Compound, Space group, System, Theory, Calculated band-gap energy [eV]
Al₂LaCu, F-43m, using the Mg₂LaCu cell parameters, r2SCAN, 0.0
Hg₂Zn₂Se₃Te, Pm, -, B1WC, 0.7